Simulation summary

amorphous SiO2 with 4.1 OH groups/nm², Cl atom (in a molecule with no bond to the surface; bonded to Si; one of 2 alike) of intact adsorbed SiMe2Cl2, areal coverage of 0.69 per square nanometer
functional: PBEsol ΔSCF on r2SCAN+rVV10 geometries
remark: not checked against measurements; one small patch, and a learned potential made the glass; the surface is metastable, as it has a lower form
core-level Cl 2p3/2 binding-energy shift (relative to Cl bonded to Si in gaseous SiMe2Cl2): -0.41 eV

amorphous HfO2 with 6.7 OH per nm², Cl atom (in AlCl2; bonded to Al; accepting 2 H bonds from O) of the adsorbed product of the step O-H* + AlCl3 → O-AlCl2* + HCl, coverage 0.84 per nm²
functional: HSE06 ΔSCF on r2SCAN+rVV10 geometries
remark: not checked against measurements; one small patch, and a learned potential made the glass; the product may have lower forms
Cl 2p3/2 core-electron binding energy shift (ΔCEBE) relative to Cl bound to Al in an isolated AlCl3 molecule: -2.81 eV